First-principles data

Formula; Space group; Case; Functional; Remark; Energy of formation [eV per atom]
Cs₃NaLa₂Ru₂O₁₂; P4̄m2; -; r²SCAN; -; -1.86
Ti5C4O; Immm; -; LDA; doubtful: it includes the strain energy of another functional's geometry; -1.39
Pt₈Sb; I4/mmm; -; OFR2; doubtful: it includes the strain energy of another functional's geometry; -0.08
Mn₆Co₅Ni; Immm; -; r²SCAN; -; -0.19
HfNbSn₂S₈; Pm; isolated sheet, 1L nanosheet; rVV10; -; -0.82
Sr4Li3AgTe4F4; I-42m; -; r²SCAN; -; -2.48
Mg2Pd2Ga3; C2/m; -; HSE06; doubtful: it includes the strain energy of another functional's geometry; -0.64
Zn3Se2Te; P63mc; -; BEEF-vdW; -; -0.61
Ca₃Mg₄; P6₃/m; -; r²SCAN; -; -0.02
V2Pd3; I4/mmm; -; HSE06; doubtful: it includes the strain energy of another functional's geometry; -0.27
Y6MoSb2; P-62m; -; PET-MAD-S 1.6 (machine-learned potential); -; -0.67
TaS₂H; R3m; isolated sheet, 1L nanosheet; SCAN; doubtful: it includes the strain energy of another functional's geometry; -0.95
SrNi3; R-3m; -; r²SCAN; -; 0.04
TiGaO3; R3c; -; MACE-MPA-0 (machine-learned potential); -; -2.42
HfVSe₃Te; Cm; isolated sheet, 1L nanosheet; r2SCAN+D3(BJ); doubtful: it includes the strain energy of another functional's geometry; -0.94
Hf₂ZrSnS₈; Pm; isolated sheet, 1L nanosheet; TM; doubtful: it includes the strain energy of another functional's geometry; -1.33
RuNiCu₂; R3m; -; PBEsol; -; 0.13
Hf2TaSe4Te2; C2/m; -; rVV10; -; -0.88
Pd₁₀InHgSe₂; I4/mmm; -; r²SCAN; -; -0.32
tristrontium dibismuthide; R3̄c; -; PBEsol; -; -0.83
Tl₂O₂ClBr; Pmm2; isolated sheet, 1L nanosheet; MS1; doubtful: it includes the strain energy of another functional's geometry; -0.64
sulvanite (Cu₃VS₄); -; -; PBEsol; -; -0.64
LaYNiCu; Amm2; -; LDA; doubtful: it includes the strain energy of another functional's geometry; -0.21
NbPtSi; Pnma; -; OFR2; doubtful: it includes the strain energy of another functional's geometry; -0.81